Calculated properties

We ran r2SCAN meta-GGA on the (101) face of C4W4Yb in I4/m, tetragonal and found that its surface energy γ is 2.33 J/m2.
We ran r2SCAN meta-GGA on Na3Ba2N in P-3m1 and found that its calculated band gap is 0.00 eV.
When Hg3O4W in C2/c, monoclinic is calculated with r2SCAN+U, the bulk modulus B is 35 GPa.
We ran r2SCAN meta-GGA on BBaFO3Zn in P-6, hexagonal and found that its ρ_calc is 4.89 g/cm³, its E_hull (compound itself excluded from the hull) is 8 meV/atom and its atomisation energy per atom is 5.54 eV/atom.
When AgAsInP3Si2 in P1, triclinic is calculated with r2SCAN meta-GGA, the net spin moment is 0.00 μ_B/atom.
When MgP4Zr3 in Pm-3m, cubic is calculated with isotropic Eliashberg theory in r2SCAN, the Tc (iso. Eliashberg, r2SCAN) is 1.4 K.
We ran r2SCAN meta-GGA on the (110) surface of GdMnNi2Cu2 in Imm2 and found that its workfunction is 4.10 eV.
When Ba5Tl3 in P63/mcm is calculated with r2SCAN meta-GGA, the ρ_calc is 5.85 g/cm³, the E_hull (compound itself excluded from the hull) is 49 meV/atom, the atomisation energy per atom is 2.45 eV/atom and the DOS(EF) is 0.72 per eV per atom.
When BaMnNd2S4Se in C2/m, monoclinic is calculated with r2SCAN meta-GGA, the shear modulus of elasticity is 31 GPa and the Young's modulus of elasticity is 80 GPa.
When Al2Br4Cl2F4H14O14Zn7 in P-1, triclinic is calculated with HSE06 hybrid DFT, the calculated band gap is 3.01 eV.
When the (20-1) face of CsO8SmW2 in C2/c, monoclinic is calculated with r2SCAN+rVV10, the surface energy γ is 0.90 J/m2.
When Ra2U2O7 in Fd-3m is calculated with r2SCAN+U, the net spin moment is 0.00 μ_B/atom.